Simulation summary

compound & case & theory & remark & E$_{a}$ from the adsorbed reactant [eV] \\
\hline
the reaction SiCl2F* → SiClF* + Cl* on Mo/Si-terminated tetragonal MoSi2(110) & - & r2SCAN+rVV10//rev-vdW-DF2 & the same calculation in rev-vdW-DF2 missed its lab check & 0.02 \\
reaction Ru(chd)(CO)3* → Ru(chd)(CO)2* + CO* on Ru(10-15) & chd: 1,3-cyclohexadiene & RPBE//rev-vdW-DF2 & the barrier may be far too high, as the path may not begin at the reactant's lowest pose; it probably has a faster way to split & 0.61 \\